DFT results

1. TaTiSi (Fmmm): r2SCAN phonon-limited resistivity at 300 K along the best direction in r2SCAN 17.24 μΩ cm, ratio of the highest to the lowest resistivity by direction in r2SCAN 2.42, phonon-limited resistivity at 77 K by Ziman's formula in r2SCAN 3.70 μΩ cm, rise of the phonon-limited resistivity with temperature at 300 K 0.380 % per K, Drude lifetime of the electrons at 300 K in r2SCAN 12.0 fs, plasma energy in r2SCAN 3.79 eV
2. X2-Sc2SiO5 (C2/c): r2SCAN0 net magnetic moment 0.0 μB per atom